Simulation summary

* trigonal In1 Sb1 Sn1 [P3m1, #156]: HSE06 enthalpy of formation 0.01 eV atom⁻¹
* tetragonal Cu1 In2 P1 Se2 [I4̄m2, #119]: r2SCAN lowest zone-center optical phonon frequency (negative if imaginary) 51.46 cm^-1, mean phonon thermal conductivity κph at a temperature of 300 K 9.493 W m⁻¹ K⁻¹, lattice contribution to the thermal conductivity normal to the c axis at room temperature 10.26 W m⁻¹ K⁻¹, average κL at room temperature (isotopically pure) 9.549 W m⁻¹ K⁻¹
* monoclinic Ag2 Se1 Te2 [C2/m, #12], +3.6% shear strain between [100] and [010]: HSE06 electronic density of states near the Fermi level (within about 0.2 eV) 0.359 states/eV per atom, strain energy 0.657 meV atom⁻¹, shearing stress 0.231 GPa
* trigonal Be3 Pb1 S3 Se1 [P3m1, #156]: BLYP+U lowest zone-center optical phonon frequency (negative if imaginary) 20.56 cm^-1